Simulation summary

Calculations on cubic PbSr₂ (No. 225) with DFT (PBEsol) yield a bulk modulus of 25 GPa.